Computed values

r2SCAN run on interstitial B at the Σ5(210)[001] STGB in CsCl-type NiAl, solute coverage of 1.36 nm⁻² finished: minimum B-Ni distance = 2.06 Å, minimum B-Al distance = 2.17 Å, QTAIM (Bader) atomic charge of the B solute = -1.31 e, expansion normal to the boundary relative to the clean boundary = 0.06 Å